Simulation summary

K4InCl5 (space group C2/m, monoclinic)
functional: r2SCAN+rVV10
volume: 30.6 Å³ per atom

K2MgCr2O8·2H2O (space group P-1, triclinic)
functional: r2SCAN
mean Bader basin volume (K): 18.7 Å³
mean Bader basin volume (Mg): 4.7 Å³
mean Bader basin volume (Cr): 7.3 Å³
mean Bader basin volume (O): 16.9 Å³
mean Bader basin volume (H): 1.7 Å³

K2BiInO4 (space group P2/m)
functional: HSE06
theoretical band gap: 2.68 eV

TlCr(PO4)2 (space group R-3, rhombohedral)
functional: r2SCAN+U
magnetisation: 0.079 T
spin polarisation at Fermi level: 77 %

Gd3NbO7 (space group Cmcm)
functional: r2SCAN
electron density of states mass: 3.8 m_e
effective density of conduction states at 300 K: 1.9e+20 per cm³
distance to the next conduction band of its spin: 0.00 eV
hole mass: 2.1 m_e
hole density of states mass: 2.4 m_e
effective density of valence states at 300 K: 9.1e+19 per cm³

LaCoP2 (space group P4/nmm, tetragonal)
functional: r2SCAN
states at the Fermi level: 0.39 per eV per atom

Y3In5 (space group Cmcm)
functional: r2SCAN
mean Bader basin volume (Y): 18.1 Å³
mean Bader basin volume (In): 30.4 Å³

CoNi3 (space group Pmm2, orthorhombic)
functional: r2SCAN
plasma frequency: 6.63 eV
rms Fermi velocity: 3.62 ×10⁵ m/s
resistivity times mean free path: 5.97 ×10⁻¹⁶ Ω m²
lowest plasma frequency: 6.29 eV
highest plasma frequency: 7.16 eV
resistivity times mean free path along best axis: 4.83 ×10⁻¹⁶ Ω m²

Sr5Zn4Ga (space group P4/mmm, tetragonal)
functional: r2SCAN
elastic constant (C11): 48.8 GPa
elastic constant (C12): 18.8 GPa
elastic constant (C13): 19.6 GPa
elastic constant (C33): 48.3 GPa
elastic constant (C44): 23.6 GPa
elastic constant (C66): 23.2 GPa

Na4NiRhO6 (space group C2, monoclinic)
functional: r2SCAN+U
site moments (Ni): -1.25 μB
site moments (Rh): 0.96 μB

LaAu9Zn3 (space group C2/m, monoclinic)
functional: r2SCAN
colour CIELAB (L*): 86
colour CIELAB (a*): -2
colour CIELAB (b*): 10
colour CIELAB (C*): 10

Nb2Se2S (space group P21/m, monoclinic)
functional: HSE06
theoretical band gap: 0.00 eV